compound & space group & theory & result \\
\hline
thallium barium molybdenum fluoride TlBaMoF6 & P-31c, trigonal & r²SCAN+U & mn* parallel to the (001) plane 2.1 m_0; me* along c 0.36 m_0 \\
scandium aluminum vanadium oxide Sc2AlVO6 & R3, rhombohedral & r²SCAN+U & mn* parallel to the (001) plane 27 m_0; me* along c 5.9 m_0 \\
Ba2SiSe2S2 & P21/m, monoclinic & r²SCAN+rVV10 & effective mass of electrons at an angle of 8° to the normal of the ab plane 0.51 m_0; effective mass of electrons at an angle of 8° to the crystallographic a axis 1.4 m_0; conduction-band effective mass along b 2.9 m_0 \\
Li2CuP2O7 & C2/c & r2SCAN meta-GGA & effective mass of electrons at an angle of 15° to the crystallographic c axis 42 m_0; me* at 15° from the (100) plane normal 50 m_0 \\
cesium thallium titanium oxide CsTlTiO3 & Cmcm, orthorhombic & r2SCAN meta-GGA & me* along c 1.2 m_0; electron mass parallel to the a-axis 1.6 m_0; conduction-band effective mass along b 2.9 m_0 \\
MnPaP2N6 & C2/c, monoclinic & r2SCAN meta-GGA & effective mass of electrons at an angle of 25° to the normal of the ab plane 2.0 m_0; conduction-band effective mass along b 6.4 m_0; effective electron mass at 2° to the [10−1] direction 9.3 m_0 \\
Na2In2TeS6 & C2/m, monoclinic & r2SCAN meta-GGA & effective mass of electrons at an angle of 8° to the crystallographic a axis 0.41 m_0; conduction-band effective mass along b 0.82 m_0; effective mass of electrons at an angle of 8° to the normal of the ab plane 1.3 m_0 \\
MnGe2Cl6 & C2/m, monoclinic & r²SCAN+U+rVV10 & conduction-band effective mass along b 0.34 m_0; effective mass of electrons at an angle of 21° to the normal of the ab plane 1.2 m_0; effective electron mass at 9° to the [101] direction 1.4 m_0 \\